Computed values

B2 LuIr (space group Pm-3m), +1% biaxial strain in the (001) plane, other dimensions held by PET-OMat-S (machine-learned potential) => energy relative to the unstrained structure 3.742 meV per atom, average of the two in-plane principal stresses (tension taken as positive) 3.119 GPa
PdSi (palladium silicide) (space group Pmmn), at 8 GPa by PBE => mean density of states in a window of roughly ±0.2 eV centred on EF 0.246 states/eV per atom, ⟨vF⟩ 7.232 10⁵ m/s